1. the reaction SiHCl3* → SiCl3* + H* on Co/Si-terminated CoSi(100): optB88-vdW//rev-vdW-DF2 (remark: the same calculation in rev-vdW-DF2 missed its lab check; it probably has a faster way to split; an earlier saddle may be higher; further bonds break past the saddle) E_TS relative to the gas-phase reactant -1.04 eV